Simulation summary

r2SCAN+rVV10 predicts that monoclinic CuMnP2S6 [C2, #5] has a magnetization M of 0.0 μ_B/atom.

r2SCAN+rVV10 predicts that orthorhombic Li2HgGeSe4 [Pmn21, #31] has a magnetization M of 0.0 μ_B/atom.

r2SCAN+U predicts that monoclinic KCrSnO4 [Pm, #6] has a magnetization M of 0.0 μ_B/atom.

DFT (r2SCAN) gives LiSr2MnN4 [Cmc21] a magnetization M of 0.0 μ_B/atom.